an optimally tuned hybrid (PBE-based, with a spin-orbit correction) gives CdMg2S3 (Fdd2) a calculated energy difference ΔE_g between the smallest direct and fundamental band gaps using the optimally tuned (OT) hybrid of 0.00 eV. r2SCAN meta-GGA predicts that Ba2Ni3N2 (Aea2) has a D_calc of 5.90 g/cm^3, an E_compound − E_competing phases of 18 meV/atom, a cohesive energy of 4.44 eV/atom and an electronic DOS g(E_F) of 0.37 per eV per atom. r2SCAN meta-GGA predicts that Ga4GeSb2Te (I-4) (carriers: electrons, per-atom: 0.1) has a r2SCAN superconducting T_c for n-type doping of 0.1 electrons/atom of 3.8 K, an anisotropic T_c at a doping of 0.1 electrons per atom (r2SCAN) of 3.9 K, a λ (r2SCAN, electron doping of 0.1 e/atom) of 0.81 and an ω_log (r2SCAN, electron doping of 0.1 e/atom) of 7.5 meV. DFT (PBEsol) predicts that Fe2Sc3Si3 (Cmcm) has a D_calc of 4.49 g/cm^3, an E_compound − E_competing phases of -10 meV/atom and an electronic DOS g(E_F) of 0.47 per eV per atom. full matrix elements in PBEsol, on HSE06's bands predicts that YTlS2 (R-3m) (carriers: electrons) has a μ_n computed using full matrix elements of 13 cm²/Vs. r2SCAN meta-GGA gives SrAl2S4 (Cccm) an electronic contribution to the dielectric constant from r2SCAN of 4.21. Ziman's formula (on r2SCAN's electron-phonon coupling, with PBEsol's spin-orbit correction) gives TlTi3N (Cmcm) a r2SCAN phonon-limited temperature coefficient of resistivity α at 300 K with any correction for spin-orbit coupling of 0.396 % per K. G₀W₀@r2SCAN, before the exciton predicts that Ti2Sn3O10 (Cmm2) has a calculated fundamental gap from G0W0 without electron–hole interaction of 3.88 eV.